Compound  Symmetry  Functional  Result
CaNiZn  Pnma  DFT-r2SCAN  electrons per atom (filled shells, Ni 3d) 9.2; band centre from the Fermi level (filled shells, Ni 3d) -1.45 eV; electrons per atom (filled shells, Zn 3d) 10; band centre from the Fermi level (filled shells, Zn 3d) -7.27 eV
Er2Zn(SO4)2(TeO3)2  P-1  DFT-r2SCAN  electrons per atom (filled shells, Te 5p) 1.9; band centre from the valence band top (filled shells, Te 5p) -3.89 eV; electrons per atom (filled shells, S 3p) 1.2; band centre from the valence band top (filled shells, S 3p) -6.64 eV; electrons per atom (filled shells, O 2p) 4.9; band centre from the valence band top (filled shells, O 2p) -2.90 eV
β-Sn₂P₂O₇  No. 2  DFT-r2SCAN  electrons per atom (filled shells, O 2p) 5.0; band centre from the valence band top (filled shells, O 2p) -3.95 eV
orthorhombic CdP₂  No. 33  DFT-r2SCAN  electrons per atom (filled shells, Cd 4d) 10; band centre from the valence band top (filled shells, Cd 4d) -8.38 eV; electrons per atom (filled shells, P 3p) 3.8; band centre from the valence band top (filled shells, P 3p) -3.36 eV